Computed values

Within DFT (PBEsol), the (101) surface of CoGe2 [I4/mcm] (3.8 Å film) is found to have an electron work function of 4.77 eV.
Within DFT (PBEsol), a (110) slab of Au₂La₃Si₄ [C2/m] (7.9 Å film) is found to have an electron work function of 3.33 eV.
A (100) surface slab of NiRuW₂ (about 8 Å thick ({110} on the underlying tetragonal axes)) was studied in vdW-DF3-opt2, where its electron work function equals 4.84 eV.
Within rev-vdW-DF2, a (100) slab of AlCuPd₂ [I4/mmm] (12.0 Å film) is found to have an electron work function of 4.86 eV.
A (110) surface slab of Pd₂Pt₃ (about 8 Å thick ({100} on the underlying cubic axes), with Cu for the outermost Pd) was studied in r2SCAN meta-GGA, where its electron work function equals 5.30 eV.
Within r²SCAN+D3(BJ), a sheet of IrNiSe4 [C2/m] (3 layers) is found to have an electron work function of 5.53 eV.
A (0001) surface slab of Ag₃Au₂ (about 12 Å thick ({111} on the underlying cubic axes), with Li for the outermost Ag) was studied in TASK, where its electron work function equals 3.58 eV.
Within r2SCAN meta-GGA, a (112̄0) slab of CuSnZr [P6₃mc] (4.4 Å film) is found to have an electron work function of 4.24 eV.